crystal & space group & system & method & remark & result \\
\hline
(100) Y$_{5}$SiSe$_{4}$ surface & I4/m & 4.5 Å film & MS1 & - & WF 2.68 eV \\
RbKSn2Bi2 & P3m1 & neutral Bi vacancy (site 1 of 2), 24-atom cell & HSEsol & doubtful & net magnetic moment of the simulation cell (spin only) 0.998 μ_B \\
(010) SrHN surface & Pnma & 3.9 Å film & HSE12 & doubtful: it includes the strain energy of another functional's geometry & surface energy σ 0.57 J m-2 \\
IrInO4 & P2/c & - & SevenNet-l3i5 (machine-learned potential) & - & softest optical mode frequency at q = 0 (negative if unstable) 107.7 cm⁻¹ \\
RbBS$_{2}$ & - & (11-20) film, about 8 Å thick, with Na for the outermost Rb & PBEsol & - & E$_{vac}$ − E$_{CBM}$ 2.21 eV \\
AuAlS2 & P2/c & (110) surface, 15.7 Å film & HISS & doubtful: it includes the strain energy of another functional's geometry & surface energy σ 0.65 J m-2 \\
(010) intermetallic ZrTi$_{2}$Nb$_{6}$ surface & C2/m & 9.2 Å film & PET-MAD-S 1.6 (machine-learned potential) & - & surface energy σ 2.00 J m-2 \\
ferroelectric LiNbO3 & R3c & K substituting for Nb, 12.5% K & HSE06 & - & calculated E$_{gap}$ (HOMO-LUMO) 0.000 eV; net magnetic moment of the simulation cell (spin only) 4 μ_B; maximum local spin moment 0.764 μ_B \\